DFT results

tetragonal CaFeNiSi2 in I-4m2 by WC (remark: doubtful: it includes the strain energy of another functional's geometry) => formation energy -0.61 eV per atom